{"formula": "chalcopyrite CuBS2", "case": "point defect Ti_Cu, 25% Ti", "xc": "SCAN+rVV10", "net spin moment of the cell [μB]": 2.94, "largest spin moment on one atom [μB]": 1.733}
{"formula": "InGa2Al4P7", "sg": "Imm2", "case": "neutral Ga-on-P antisite (site 2 of 7), 28-atom cell", "xc": "r2SCAN+rVV10", "remark": "doubtful: the moment doesn't fit the electron count, so bands are partly filled on this k-mesh", "net spin moment of the cell [μB]": 1, "largest spin moment on one atom [μB]": 0.190}
{"formula": "CsSrF3", "sg": "Pm-3m", "case": "Sc substituting for Sr, 1 in 8", "xc": "r2SCAN meta-GGA", "remark": "doubtful: the moment doesn't fit the electron count, so bands are partly filled on this k-mesh", "net spin moment of the cell [μB]": 0.749, "largest spin moment on one atom [μB]": 0.501}
{"formula": "Cs4Ti3S14", "sg": "C2/c", "case": "Nb substituting for Ti (8-fold site), 1 in 6", "xc": "TASK", "net spin moment of the cell [μB]": 1, "largest spin moment on one atom [μB]": 0.701}
{"formula": "Ti3Si5C8", "sg": "Pm", "case": "neutral C vacancy (site 6 of 8), 32-atom cell", "xc": "DFT (PBEsol)", "remark": "doubtful: the moment doesn't fit the electron count, so bands are partly filled on this k-mesh", "net spin moment of the cell [μB]": 1.002, "largest spin moment on one atom [μB]": 0.144}
{"formula": "monoclinic Ba3SSe2", "sg": "C2/c, monoclinic", "case": "point defect Sb_S, 1 in 6", "xc": "r2SCAN+rVV10", "net spin moment of the cell [μB]": 1, "largest spin moment on one atom [μB]": 0.579}
{"formula": "trigonal MgCd4ZnTe6", "sg": "P3m1, trigonal", "case": "point defect Sb_Te (site 5 of 6), 4.17% Sb", "xc": "HSE06 hybrid DFT", "remark": "doubtful: a missing or small moment may come from starting with too little spin, or none", "net spin moment of the cell [μB]": 0.000, "largest spin moment on one atom [μB]": 0.000}
{"formula": "spinel GeCu2O4", "sg": "I41/amd", "case": "Se substituting for Cu, 1 in 8", "xc": "r2SCAN meta-GGA", "remark": "not the ground state; doubtful: two programs disagree under PBEsol", "net spin moment of the cell [μB]": 7}
{"formula": "SnS2", "sg": "R-3m", "case": "Ca substituting for Sn (site 2 of 2), 1 in 12", "xc": "DFT-LDA", "remark": "doubtful: the moment doesn't fit the electron count, so bands are partly filled on this k-mesh", "net spin moment of the cell [μB]": 1.77, "largest spin moment on one atom [μB]": 0.416}
{"formula": "monoclinic calcium selenite", "sg": "P21/c, monoclinic", "case": "point defect Sb_Se, 1 in 8", "xc": "DFT-LDA", "net spin moment of the cell [μB]": 1, "largest spin moment on one atom [μB]": 0.220}
{"formula": "Ruddlesden–Popper Ba3Sn2O7", "case": "point defect In_Sn, 1 in 4", "xc": "r2SCAN meta-GGA", "net spin moment of the cell [μB]": 1, "largest spin moment on one atom [μB]": 0.174}
{"formula": "K2ThF6", "sg": "P-62m", "case": "neutral K vacancy, 27-atom cell", "xc": "MGGAC", "net spin moment of the cell [μB]": 1.013, "largest spin moment on one atom [μB]": 0.162}
{"formula": "rhombohedral Mn3WO6", "sg": "R-3, rhombohedral", "case": "neutral point defect Va_Mn, 40-atom cell", "xc": "r2SCAN meta-GGA", "remark": "not the ground state", "net spin moment of the cell [μB]": 53, "largest spin moment on one atom [μB]": 4.280}
{"formula": "cubic Ba6HfO8", "sg": "Fm-3m, cubic", "case": "neutral point defect Va_Ba, 30-atom cell", "xc": "rMS-RPBEl", "net spin moment of the cell [μB]": 1.999, "largest spin moment on one atom [μB]": 0.322}
{"formula": "monoclinic MgZn2O3", "sg": "Cc, monoclinic", "case": "point defect N_O (site 1 of 3), 1 in 18", "xc": "DFT (PBEsol)", "net spin moment of the cell [μB]": 1, "largest spin moment on one atom [μB]": 0.482}
{"formula": "cubic tungstic oxide", "case": "point defect Pt_W, 25% Pt", "xc": "revTPSS", "net spin moment of the cell [μB]": 2, "largest spin moment on one atom [μB]": 0.514}